DFT results

Crystal & Symmetry & System & Functional & Result \\
\hline
FeB-type TiSi & Pnma & at 4 GPa & PET-OMat-S (machine-learned potential) & volume 15 Å³/atom \\
NaBeSb & P63/mmc & under biaxial strain of -2.4% in the (0001) plane, other dimensions fixed & SevenNet-0+D3(BJ) (machine-learned potential) & lowest optical phonon at the zone centre (negative if imaginary) 42.72 cm⁻¹ \\
LaPtIn & P-62m & - & r²SCAN & density of states within about 0.2 eV of the Fermi level 0.674 states/eV per atom \\
Mn3SeO6 & R3 & at the lattice parameters of Mn3WO6 & GGA-PBE & largest spin moment on one atom 4.436 μB \\
L12 Pt3Ag & Pm-3m & - & r²SCAN & mean Fermi velocity 4.385 10⁵ m/s \\
Cd2Zn2S3Se & P3m1 & +1.2% uniaxial strain along [1-100] & PET-OMat-S (machine-learned potential) & energy relative to the unstrained cell 0.643 meV/atom; uniaxial stress, positive in tension 0.694 GPa \\
HfGeO4 & R-3m & - & SevenNet-l3i5 (machine-learned potential) & lowest optical phonon at the zone centre (negative if imaginary) -161.3 cm⁻¹ \\
Ti6Ni7Ga16 & Fm-3m & at a pressure of 6 GPa & GGA-PBE & theoretical band gap 0.0 eV \\
SnSF2 & P4/mmm & - & r2SCAN+SOC & density of states within about 0.2 eV of the Fermi level 0.730 states/eV per atom; mean Fermi velocity 1.579 10⁵ m/s \\
BaTiCO & P3m1 & - & GGA-PBEsol & density 4.838 g/cm³; mean distance to the nearest neighbour 2.072 Å; lattice constant a 3.655 Å; lattice constant c 6.325 Å; mean distance from the Ti site to its 4 nearest neighbours 2.078 Å \\
CrNbN2 & R-3m & - & HSE & largest spin moment on one atom 2.289 μB \\
MgCd2Zn2Se5 & C2/m & - & GGA-PBE & energy of formation -0.6 eV/atom \\